Calculated properties

Task: estimate the r2SCAN, harmonic result for CaAl9TiO15(BO3) (P63/m) (element: Ca).
Answer: r2SCAN wavenumber of the lowest Γ-point optical phonon (negative when imaginary) 17 cm-1, r2SCAN maximum zone-center phonon frequency without the nonanalytic correction 1342 cm-1, lowest cell-doubling phonon frequency (r2SCAN, negative if imaginary) 28 cm-1, largest-magnitude imaginary frequency in the r2SCAN phonon spectrum (shown as negative, 0 if none) 0 cm-1, highest r2SCAN phonon frequency 1364 cm-1 and first moment of the normalized r2SCAN phonon density of states 496 cm-1

Task: estimate the Boltzmann equation in r2SCAN, with Hg's mass set to 112.4 result for Cu2HgSiS4 (Pmn21) (temperature: 300, mass of: Hg, mass: 112.4).
Answer: coherence fraction κC/(κP + κC) at 300 K from r2SCAN BTE calculations with one element's mass modified 9.00 %, Γ_4ph/Γ_total of heat-carrying phonons at 300 K (r2SCAN, BTE, mass of one element changed) 25.0 %, Λ50 at 300 K (phonon BTE, r2SCAN, mass of one element changed) 85.8 nm, r2SCAN phonon thermal conductivity in the a direction at 300 K from Boltzmann transport theory with one element's mass artificially altered 1.94 W/m-K, b-axis lattice thermal conductivity at 300 K (BTE, r2SCAN) with the atomic mass of one element changed 1.46 W/m-K and lattice thermal conductivity along the c axis at 300 K (BTE, r2SCAN, one element's mass modified) 1.90 W/m-K